Compound; Symmetry; Method; Electronic density of states near the Fermi level (within about 0.2 eV) [states/eV per atom]
NbMo2Te6; P-6m2, #187; DFT (r2SCAN); 0.342